[r2SCAN+rVV10] CaSn2 [P6_3/mmc]: net magnetization = 0.0 μB per atom
[DFT-r2SCAN] SiB3N4 [R-3m]: bulk modulus B = 113 GPa
[r2SCAN+U] manganese(III) oxide [C2/c]: density = 3.70 g/cm^3; vs experiment: Mn2O3 (bixbyite, Ia-3): density = 5.1 g/cm³
[PBEsol+DMFT at 600 K with a fixed double counting] Fe4Co3Ni [Im-3m], double counting: fixed, bands: pbesol, kelvin: 600: magnetic-ion share of the DMFT DOS at the gap edge where that share is smaller (0 if gapless or if a wide band sets the gap) = 0.00 %, average long-lived magnetic moment of the Fe atoms from DMFT = 2.31 μB
[DFT-r2SCAN] CuCo2Se2 [P-4m2]: volume = 17 Å³ per atom
[DFT-r2SCAN] Zn3Mo2N4 [P31m]: net magnetization = 0.0 μB per atom
[r2SCAN+rVV10] FeSnAs [P4/nmm] (remark: the magnetic order is undecided): net magnetization = 0.9 μB per atom
[DFT-r2SCAN] CrRu4Ga2Al [P4/mmm]: bulk modulus B = 211 GPa
[DFT-r2SCAN] niobium oxyphosphate [C222_1]: r2SCAN electronic dielectric constant = 4.29
[r2SCAN+rVV10] gallium dibromide [C2/m]: formation energy from the elements = -0.8 eV per atom
[r2SCAN+rVV10] SrSn2 [P63/mmc]: density = 5.42 g/cm^3, energy above the convex hull of competing phases = 89 meV/atom, cohesive energy = 3.50 eV per atom, DOS(EF) = 0.26 per eV per atom
[r2SCAN+U+rVV10] CuZn9O10 [P1]: density = 5.79 g/cm^3, energy above the convex hull of competing phases = 35 meV/atom
[r2SCAN+rVV10] BiGa3O6 [Pnma]: net magnetization = 0.0 μB per atom
[rev-vdW-DF2] Bi4PoTe4Se [Pm]: density = 7.92 g/cm^3, energy above the convex hull of competing phases = 1 meV/atom
[DFT-r2SCAN] Ti4MnInGa2 [P4/mmm]: net magnetization = 0.1 μB per atom
[r2SCANh] BeB2C2 [Pm]: net magnetization = 0.0 μB per atom